orthorhombic CO2 [Pbcn, orthorhombic]; B1WC; calculated minimum direct band gap 8.311 eV
hexagonal CdPb4Te5 [P-6m2, hexagonal]; TPSS; calculated minimum direct band gap 0.792 eV
Sc7BiO4S8 [I4mm]; HSE06 (remark: doubtful); calculated minimum direct band gap 0.901 eV
rhombohedral CaPb4Te5 [R-3m, rhombohedral]; PBEsol; calculated minimum direct band gap 0.832 eV